First-principles data

1. 4H-SiC (space group P63mc), Cl on C's site, 4H polytype, charge 0, spin 1/2, on the hexagonal site of C, about Cs symmetry: DD-PBE0 on HSE06 geometries combined contribution of all carbon atoms to the net spin magnetisation 0.31 electrons, combined contribution of all chlorine atoms to the net spin magnetisation 0.02 electrons, combined contribution of all silicon atoms to the net spin magnetisation 0.67 electrons